Simulation summary

Compound, Space group, Theory, ΔHf [eV/atom]
tetragonal WTc2O6, P42/mnm, DFT (r2SCAN), -1.82
YBiO2Cl2, P4mm, r²SCAN+rVV10, -2.51
tetragonal BaSrLu2O5, P4/mmm, hybrid DFT (HSE06), -3.15
monoclinic TlBaO2Br, C2/m, DFT (r2SCAN), -1.80
orthorhombic Sc(OH)2Br, Pcca, r²SCAN+rVV10, -2.04
orthorhombic SrMgSnS4, Ama2, r²SCAN+rVV10, -1.41
tetragonal Sr2RhOsO6, I4/m, DFT (r2SCAN), -1.97
triclinic CaCoO(AsO4), P-1, DFT (r2SCAN), -1.95